Na6OPo2 (P-3m1) was studied in DFT-r2SCAN (remark: without LO-TO splitting), where its maximum zone-center phonon frequency (no LO-TO splitting) equals 365 cm-1.